DFT results

At the BEEF-vdW level, CsPH (space group No. 1) shows a conduction-band effective mass of 0.56 m₀. According to PBEsol+D3(BJ), C22H32Se4 (space group No. 2) (lattice fixed to that of C22H32S4) (remark: doubtful) has a conduction-band effective mass of 4.50 m₀. At the HISS level, C16H24B2P2 (space group P-1) (at 2 GPa) shows a conduction-band effective mass of 2.24 m₀. According to HSE06 hybrid DFT, CsAuC2 (space group No. 131) has a conduction-band effective mass of 0.39 m₀.